Computed values

Within DFT (r2SCAN), B1 Co1 Ni1 [Ima2] is found to have a magnetization M of 0.00 μB/atom.

Within DFT (r2SCAN), AcFe5P3 [Cmcm] is found to have a shear modulus of elasticity of 66 GPa and an elastic modulus of 168 GPa.

La2AlSe5 [P1] was studied in r2SCAN+rVV10, where its formation energy equals -1.81 eV/atom.

Within DFT (r2SCAN), TiBO3 [C2/c] is found to have a K0 of 192 GPa.